Simulation summary

Calculations on hafnium ruthenium iodide (HfRuI6) in P-31m with r2SCAN+rVV10 yield an electron mass m* in the basal (ab) plane of 2.0 m_0 and an electron effective mass me* along the c direction of 0.83 m_0.

Calculations on La6CoIrIn2 in I4/mmm with DFT-r2SCAN yield a mean net atomic charge of La from Bader analysis of 1.15 e, a mean net atomic charge of Co from Bader analysis of -1.41 e, a mean net atomic charge of Ir from Bader analysis of -1.83 e and a mean net atomic charge of In from Bader analysis of -1.82 e.

With DFT-r2SCAN, we obtain for magnesium nickel phosphide (MgNi2P) in Pnma an unscreened intraband plasma energy of 2.57 eV, a lowest bare plasma energy over all polarisations of 1.82 eV, an αs (opaque sample) of 47 %, a VLT (10 nm film) of 29 % and an average imaginary part of the interband relative permittivity (800–2500 nm) of 29.

With r2SCAN with spin–orbit coupling, we obtain for bismuth gold sulfide (BiAuS2) in Cm a SOC-induced valence-band spin splitting of 40 meV, a valence-band spin-splitting coefficient α of 0.36 eV Å and an energy separation of the spin-split conduction bands of 690 meV.